First-principles data

formula; space group; system; functional; remark; conduction band minimum below the vacuum level [eV]
InMnVF6; P312; (11-20) surface, 5.5 Å film; DFT-PBEsol; -; 3.24
PbO; Pnma, No. 62; two-dimensional (2D) nanosheet, 1 monolayer; LAK; -; 1.94
Cs2AgCl7; I4/mmm, No. 139; (010) facet, 15.1 Å thick; HISS; -; 5.91
Sc2Se3; P2_1/m, No. 11; (100) facet, 13.0 Å thick; DFT (LDA); -; 5.72
InGa3Al2N6; P31m; (10-10) surface, 14.5 Å film; hybrid DFT (HSE06); -; 3.50
PtGeTe; P2_13, No. 198; (001) facet, 12.5 Å thick; hybrid DFT (HSE06); -; 4.74
Sr2CeO4; Pbam, No. 55; (100) facet, 15.2 Å thick; DFT (r2SCAN); -; 2.90
Si2Te2I; P-1; sheet, 4 layers; HSE06+D3; -; 3.23
rhombohedral PrAlO3; -; (11-20) facet, 5.3 Å thick; DFT (r2SCAN); -; 3.31
Ag2TlAsS4; I222; (001) surface, 12.1 Å film; DFT (LDA); -; 4.67
HgSbP; P3m1, No. 156; (11-20) facet, 5.8 Å thick; DFT-PBEsol; -; 3.91
MgNb2S4; Pnnm; (001) surface, 6.7 Å film; HISS; -; 3.88
Ca2MnI6; -; Br substituting for I in a sheet, 1 in 24; hybrid DFT (HSE06); -; 2.77
OsTe2; Pnnm, No. 58; (010) facet, 16.0 Å thick; DFT (r2SCAN); -; 4.81
TiMo4S8Se2; -; W substituting for Mo (site 2 of 4) in a sheet, 1 in 8; hybrid DFT (HSE06); doubtful; 5.68
YBiO3; R-3, No. 148; (0001) facet, 19.7 Å thick; DFT (r2SCAN); -; 3.54
TeSe2; C2/m; sheet, 3 layers; rVV10; -; 4.56
MnSnS4; -; sheet; DFT (r2SCAN); -; 6.08
GaAl2P2Sb; I-4m2, No. 119; (100) facet, 8.0 Å thick; HLE16; -; 4.59
Ga4NP2As; P3m1, No. 156; (11-20) facet, 3.7 Å thick; hybrid DFT (HSE06); -; 3.03
RbTlI2; R-3m; (10-10) surface, 8.7 Å film; hybrid DFT (HSE06); -; 2.44
BaCaSn; Pnma, No. 62; (010) facet, 10.5 Å thick; MS1; -; 2.28
Cs2HOCl; -; (010) film, about 9 Å thick (on the ordered crystal's own axes), with K for the outermost Cs; hybrid DFT (HSE06); -; 1.18
SrTeO4; P2/c, No. 13; (010) facet, 18.1 Å thick; rev-vdW-DF2; -; 3.57
Y5ScN6; C2/m; (010) surface, 5.1 Å film; hybrid DFT (HSE06); -; 2.45
NiBi2F8; C2/m, No. 12; two-dimensional (2D) nanosheet, 1 monolayer; BEEF-vdW; not the ground state; 6.35
Sr2AsCl; R-3m, No. 166; (11-20) facet, 8.9 Å thick; DFT (r2SCAN); -; 2.29
Ga2Te5; Cmc21; sheet, 1 layer; DFT (LDA); -; 4.03
La2SbTe3; P4/nmm, No. 129; (100) facet, 8.8 Å thick; hybrid DFT (HSE06); -; 4.29
BaAgSn; P2_13, No. 198; (001) facet, 7.3 Å thick; HISS; -; 2.21
CdPo; F-43m, No. 216; (110) facet, 9.5 Å thick; DFT-PBEsol; -; 4.11
Al3As2Sb; Pmn2_1, No. 31; (100) facet, 12.4 Å thick; sX-LDA; -; 4.36